Calculated properties

a shorted capacitor of polar (Pca21) HfO2 (001) between Mo(110) electrodes, 8 cation planes thick, bcc Mo strained to fit the film, abrupt single-domain model, polarization counted from cubic fluorite, with 1/2 O removed for each outermost cation at its top interface, polarized toward the top interface | PBEsol on r²SCAN+rVV10 geometries (remark: the same calculation in HSE06 missed its lab check) | electron barrier Φe at the interface with negative bound polarization charge: 1.50 eV | electron barrier height for polarization directed toward the interface: 0.83 eV | hole Schottky barrier height with polarization pointing away from the interface: 2.84 eV | hole SBH at the interface on the head side of the polarization vector: 3.52 eV
Ni_ad on free-standing 1L 2H-WS2 at ε_biax = −2% | r²SCAN+rVV10+SOC (remark: such values missed their lab check) | ε(+/0) − Ev: -0.27 eV | Ec − ε(+/0): 2.03 eV | CTL (+1/0) w.r.t. vacuum: -5.92 eV
interstitial H in the Al2O3/Si(001) interface region, 0.5 Å into the amorphous Al2O3 from interface 1, the upper (001) face of Si against Al2O3, bonded to 1 O at charge +1, bonded to 1 Al at charge -1, Fermi level at the VBM of Si, against H2 molecules | r2SCAN (remark: one site in one model; its depth differs with its charge; not checked against measurements) | formation energy for a defect charge of +1: -0.03 eV
hexagonal pentatitanium trisilicide [P63/mcm], Ar bound to the Si vacancy | r²SCAN+rVV10 on rescaled r²SCAN geometries (remark: not checked against measurements) | log10 of the vacancy concentration per host atom required to trap 50% of the Ar at 100 °C: -12.4 | log10 of the vacancy concentration per host atom required to trap 50% of the Ar at 400 °C: -7.5 | log10 of the vacancy concentration per host atom required to trap 50% of the Ar at 800 °C: -5.3